Calculations on In5P2AsBi2 [R3m, rhombohedral] (in the In5P2AsSb2 lattice) with r2SCAN yield a lowest optical phonon frequency at Γ (imaginary shown as negative) of 15.73 cm⁻¹. With MACE-MPA-0 (machine-learned potential), we obtain for MgHg4STe4 [Imm2, orthorhombic] (-2% uniaxial deformation along [001]) a lowest optical phonon frequency at Γ (imaginary shown as negative) of 18.12 cm⁻¹.